{"compound": "monoclinic HfO2", "space_group": "P21/c", "system": "Y on Hf's site next to interstitial Li, charge -1, spin 1/2, about C1 symmetry, nucleus: Hf with 7 O at 2.05 to 2.23 Å, 3.31 Å from the atom with the most spin", "method": "r²SCAN on HSE06 geometries", "remark": "this charge is never the stable one", "net spin on the atom (in its Voronoi cell) [electrons]": 0.033}
{"compound": "beta-Ga₂O₃", "space_group": "No. 12", "system": "defect pair of N at the O position and an O vacancy (N_O–V_O), on the O site with 3 Ga neighbours at a mean 1.91 Å and the O site with 4 Ga neighbours at a mean 2.01 Å, net spin 1 μB at charge 0 and 0 μB at charge -1, in a metastable form at charge -1", "method": "DD-r²SCAN", "remark": "one charge is never the lowest (negative U); such values missed their lab check", "vertical emission energy if radiative (electron capture at charge 0) [eV]": 0.17, "vertical photoionization energy (electron release from charge -1) [eV]": 2.70}
{"compound": "CHCO(a) → CH(a) + CO(a), RuAl(110), Al/Ru termination", "method": "rev-vdW-DF2", "remark": "not checked against measurements", "reaction energy (each species adsorbed separately) [eV]": -1.23}
{"compound": "(001)-oriented monoclinic HfO₂ on amorphous SiO₂", "system": "Si atom (bonded to 4 O at 1.62 to 1.67 Å; 5.1 Å from the defect's centre; 0.6 Å into the amorphous SiO2 from the interface) at interstitial H (charge +1; 0.6 Å into the amorphous SiO2 from the interface) in a stack", "method": "HSE06", "remark": "one small model of the interface", "intrinsic-atomic-orbital (IAO) charge of Si (ground state) [e]": 1.76}
{"compound": "amorphous oxide with a metal composition of In:Ga:Zn = 2:3:1", "system": "O atom (bonded to 3 In at 2.05 to 2.16 Å), defect-free, quenched sample 5", "method": "r²SCAN with semicore states", "remark": "such values missed their lab check; a learned potential made the glass", "quadrupole coupling C_Q of ¹⁷O [MHz]": 4.08}
{"compound": "IrSi", "space_group": "Pnma", "system": "Mo on Ir's site", "method": "r2SCAN", "Bader charge of Mo [e]": 0.62, "magnetic moment of Mo [μB]": 0.66, "relaxation volume [Å³]": 2.5, "shortest Mo-Si distance [Å]": 2.50, "shortest Mo-Ir distance [Å]": 2.75}
{"compound": "clean Al(111)", "system": "gain peak (mostly the antisymmetric C-H stretch of CH3 bonded to N; the 2nd highest in wavenumber of 5 such) in the infrared difference spectrum (after less before, reacting groups only, field normal to the surface, 20 cm-1 line width) of the step Hf(NMe2)4 → Hf(NMe2)3* + NMe2*, 1.1 nm² cell", "method": "r²SCAN+rVV10", "remark": "such values missed their lab check in r2SCAN+rVV10; the product may have lower forms", "harmonic wavenumber [cm-1]": 3055}
{"compound": "isolated Nb(ads) at step B (triangular microfacet) of Ru(0001)", "method": "transition-state theory on r²SCAN+rVV10 with PBEsol's prefactor", "remark": "this method missed its lab check on barriers; the slab's magnetism may be an artefact", "rate per path of descending the step by a hop (25 °C) [s⁻¹]": 3.3e-05, "rate per path of descending the step by a hop (100 °C) [s⁻¹]": 0.080, "rate per path of descending the step by a hop (250 °C) [s⁻¹]": 580, "rate per path of descending the step by a hop (400 °C) [s⁻¹]": 79000}